lutetium iridium oxide Lu2Ir2O7 [#227] / r²SCAN / imaginary dielectric function ε2 (interband only) at 0.5 eV: 20 / imaginary dielectric function ε2 (interband only) at 0.75 eV: 8.6 / imaginary dielectric function ε2 (interband only) at 1 eV: 4.6 / imaginary dielectric function ε2 (interband only) at 1.25 eV: 1.3 / imaginary dielectric function ε2 (interband only) at 1.5 eV: 1.6 / imaginary dielectric function ε2 (interband only) at 2 eV: 0.11
strontium aluminum germanide Sr3Al4Ge2 [#189] / r²SCAN / imaginary dielectric function ε2 (interband only) at 3 eV: 17 / imaginary dielectric function ε2 (interband only) at 5 eV: 3.7
silver bismuth ditelluride [#166] / r2SCAN+rVV10 / imaginary dielectric function ε2 (interband only) at 0.5 eV: 0.00 / imaginary dielectric function ε2 (interband only) at 0.75 eV: 0.00 / imaginary dielectric function ε2 (interband only) at 1 eV: 0.00 / imaginary dielectric function ε2 (interband only) at 1.25 eV: 0.98 / imaginary dielectric function ε2 (interband only) at 1.5 eV: 18 / imaginary dielectric function ε2 (interband only) at 2 eV: 88
nickel rhodium boride Ni2RhB [#63] / r²SCAN / imaginary dielectric function ε2 (interband only) at 0.5 eV: 131 / imaginary dielectric function ε2 (interband only) at 0.75 eV: 85 / imaginary dielectric function ε2 (interband only) at 1 eV: 58 / imaginary dielectric function ε2 (interband only) at 1.25 eV: 48 / imaginary dielectric function ε2 (interband only) at 1.5 eV: 35 / imaginary dielectric function ε2 (interband only) at 2 eV: 20
yttrium zirconium tantalum nitride Y3Zr2TaN6 [#12] / r²SCAN / imaginary dielectric function ε2 (interband only) at 0.5 eV: 42 / imaginary dielectric function ε2 (interband only) at 0.75 eV: 47 / imaginary dielectric function ε2 (interband only) at 1 eV: 17 / imaginary dielectric function ε2 (interband only) at 1.25 eV: 7.7 / imaginary dielectric function ε2 (interband only) at 1.5 eV: 4.2 / imaginary dielectric function ε2 (interband only) at 2 eV: 1.8
Y2CuGa5 [I4mm] / r²SCAN / imaginary dielectric function ε2 (interband only) at 0.5 eV: 40 / imaginary dielectric function ε2 (interband only) at 0.75 eV: 38 / imaginary dielectric function ε2 (interband only) at 1 eV: 52 / imaginary dielectric function ε2 (interband only) at 1.25 eV: 42 / imaginary dielectric function ε2 (interband only) at 1.5 eV: 42 / imaginary dielectric function ε2 (interband only) at 2 eV: 34
intermetallic ScAg7Zn5 [#44] / r²SCAN / imaginary dielectric function ε2 (interband only) at 3 eV: 10 / imaginary dielectric function ε2 (interband only) at 5 eV: 4.4
Mg4TiTa3N8 [R-3m] / r²SCAN / imaginary dielectric function ε2 (interband only) at 3 eV: 7.1 / imaginary dielectric function ε2 (interband only) at 5 eV: 3.0
intermetallic NbVPd2 [#123] / r²SCAN / imaginary dielectric function ε2 (interband only) at 3 eV: 16 / imaginary dielectric function ε2 (interband only) at 5 eV: 10
intermetallic CaPt4Ga6 [#187] / r²SCAN / imaginary dielectric function ε2 (interband only) at 0.5 eV: 107 / imaginary dielectric function ε2 (interband only) at 0.75 eV: 75 / imaginary dielectric function ε2 (interband only) at 1 eV: 42 / imaginary dielectric function ε2 (interband only) at 1.25 eV: 37 / imaginary dielectric function ε2 (interband only) at 1.5 eV: 27 / imaginary dielectric function ε2 (interband only) at 2 eV: 15
LaAgCd [P-6m2] / r²SCAN / imaginary dielectric function ε2 (interband only) at 3 eV: 7.8 / imaginary dielectric function ε2 (interband only) at 5 eV: 4.8
CuAg2Zn6 [Cmmm] / r²SCAN / imaginary dielectric function ε2 (interband only) at 0.5 eV: 106 / imaginary dielectric function ε2 (interband only) at 0.75 eV: 61 / imaginary dielectric function ε2 (interband only) at 1 eV: 29 / imaginary dielectric function ε2 (interband only) at 1.25 eV: 20 / imaginary dielectric function ε2 (interband only) at 1.5 eV: 19 / imaginary dielectric function ε2 (interband only) at 2 eV: 14
lutetium iron silicide LuFe2Si2 [#139] / r²SCAN / imaginary dielectric function ε2 (interband only) at 0.5 eV: 41 / imaginary dielectric function ε2 (interband only) at 0.75 eV: 32 / imaginary dielectric function ε2 (interband only) at 1 eV: 27 / imaginary dielectric function ε2 (interband only) at 1.25 eV: 23 / imaginary dielectric function ε2 (interband only) at 1.5 eV: 20 / imaginary dielectric function ε2 (interband only) at 2 eV: 15
Ba2Ru2Si2C [#12] / r²SCAN / imaginary dielectric function ε2 (interband only) at 0.5 eV: 15 / imaginary dielectric function ε2 (interband only) at 0.75 eV: 19 / imaginary dielectric function ε2 (interband only) at 1 eV: 15 / imaginary dielectric function ε2 (interband only) at 1.25 eV: 11 / imaginary dielectric function ε2 (interband only) at 1.5 eV: 12 / imaginary dielectric function ε2 (interband only) at 2 eV: 11
intermetallic Cs4Au7Sn2 [#166] / r²SCAN / imaginary dielectric function ε2 (interband only) at 0.5 eV: 17 / imaginary dielectric function ε2 (interband only) at 0.75 eV: 12 / imaginary dielectric function ε2 (interband only) at 1 eV: 6.4 / imaginary dielectric function ε2 (interband only) at 1.25 eV: 8.2 / imaginary dielectric function ε2 (interband only) at 1.5 eV: 9.8 / imaginary dielectric function ε2 (interband only) at 2 eV: 6.7
ordered Hf0.75Zr0.25 [#194] / r²SCAN / imaginary dielectric function ε2 (interband only) at 0.5 eV: 15 / imaginary dielectric function ε2 (interband only) at 0.75 eV: 35 / imaginary dielectric function ε2 (interband only) at 1 eV: 45 / imaginary dielectric function ε2 (interband only) at 1.25 eV: 30 / imaginary dielectric function ε2 (interband only) at 1.5 eV: 28 / imaginary dielectric function ε2 (interband only) at 2 eV: 27
NbTeSe2 [P2/m] / r2SCAN+rVV10 / imaginary dielectric function ε2 (interband only) at 0.5 eV: 44 / imaginary dielectric function ε2 (interband only) at 0.75 eV: 37 / imaginary dielectric function ε2 (interband only) at 1 eV: 20 / imaginary dielectric function ε2 (interband only) at 1.25 eV: 16 / imaginary dielectric function ε2 (interband only) at 1.5 eV: 12 / imaginary dielectric function ε2 (interband only) at 2 eV: 7.2
intermetallic Nb4Cr3Ru [#47] / r²SCAN / imaginary dielectric function ε2 (interband only) at 3 eV: 27 / imaginary dielectric function ε2 (interband only) at 5 eV: 17
intermetallic Sr3Pd2Bi3 [#63] / r2SCAN+rVV10 / imaginary dielectric function ε2 (interband only) at 0.5 eV: 21 / imaginary dielectric function ε2 (interband only) at 0.75 eV: 16 / imaginary dielectric function ε2 (interband only) at 1 eV: 14 / imaginary dielectric function ε2 (interband only) at 1.25 eV: 13 / imaginary dielectric function ε2 (interband only) at 1.5 eV: 14 / imaginary dielectric function ε2 (interband only) at 2 eV: 12
Cu8Zn [I4/mmm] / r²SCAN / imaginary dielectric function ε2 (interband only) at 3 eV: 6.2 / imaginary dielectric function ε2 (interband only) at 5 eV: 7.3
intermetallic VNi4Cu3 [#139] / r²SCAN / imaginary dielectric function ε2 (interband only) at 0.5 eV: 56 / imaginary dielectric function ε2 (interband only) at 0.75 eV: 71 / imaginary dielectric function ε2 (interband only) at 1 eV: 61 / imaginary dielectric function ε2 (interband only) at 1.25 eV: 65 / imaginary dielectric function ε2 (interband only) at 1.5 eV: 61 / imaginary dielectric function ε2 (interband only) at 2 eV: 30
calcium platinum antimonide CaPt5Sb [#148] / r²SCAN / imaginary dielectric function ε2 (interband only) at 0.5 eV: 73 / imaginary dielectric function ε2 (interband only) at 0.75 eV: 54 / imaginary dielectric function ε2 (interband only) at 1 eV: 46 / imaginary dielectric function ε2 (interband only) at 1.25 eV: 36 / imaginary dielectric function ε2 (interband only) at 1.5 eV: 33 / imaginary dielectric function ε2 (interband only) at 2 eV: 25
intermetallic SrAu6Al [#123] / r²SCAN / imaginary dielectric function ε2 (interband only) at 3 eV: 6.3 / imaginary dielectric function ε2 (interband only) at 5 eV: 4.3
ordered Mg0.25Zn0.75Al3 [#123] / r²SCAN / imaginary dielectric function ε2 (interband only) at 3 eV: 7.5 / imaginary dielectric function ε2 (interband only) at 5 eV: 1.4
zirconium iron silicide Zr2Fe3Si [#194] / r²SCAN / imaginary dielectric function ε2 (interband only) at 0.5 eV: 50 / imaginary dielectric function ε2 (interband only) at 0.75 eV: 45 / imaginary dielectric function ε2 (interband only) at 1 eV: 42 / imaginary dielectric function ε2 (interband only) at 1.25 eV: 39 / imaginary dielectric function ε2 (interband only) at 1.5 eV: 37 / imaginary dielectric function ε2 (interband only) at 2 eV: 27
EuMn2As2 [P-3m1] / r²SCAN / imaginary dielectric function ε2 (interband only) at 3 eV: 10 / imaginary dielectric function ε2 (interband only) at 5 eV: 7.7
intermetallic ZnGa7Al4 [#2] / r²SCAN / imaginary dielectric function ε2 (interband only) at 3 eV: 4.4 / imaginary dielectric function ε2 (interband only) at 5 eV: 0.88
intermetallic ZnBi [#194] / r2SCAN+rVV10 / imaginary dielectric function ε2 (interband only) at 3 eV: 9.6 / imaginary dielectric function ε2 (interband only) at 5 eV: 5.4
intermetallic SrCaPt2Zn [#44] / r²SCAN / imaginary dielectric function ε2 (interband only) at 3 eV: 8.6 / imaginary dielectric function ε2 (interband only) at 5 eV: 6.0
Sc3Ru3SiAs2 [#189] / r²SCAN / imaginary dielectric function ε2 (interband only) at 0.5 eV: 8.8 / imaginary dielectric function ε2 (interband only) at 0.75 eV: 7.5 / imaginary dielectric function ε2 (interband only) at 1 eV: 6.0 / imaginary dielectric function ε2 (interband only) at 1.25 eV: 8.5 / imaginary dielectric function ε2 (interband only) at 1.5 eV: 16 / imaginary dielectric function ε2 (interband only) at 2 eV: 23
intermetallic Y6Ir5Al7 [#193] / r²SCAN / imaginary dielectric function ε2 (interband only) at 3 eV: 11 / imaginary dielectric function ε2 (interband only) at 5 eV: 8.1
intermetallic ZrPdAuAl [#186] / r²SCAN / imaginary dielectric function ε2 (interband only) at 3 eV: 15 / imaginary dielectric function ε2 (interband only) at 5 eV: 11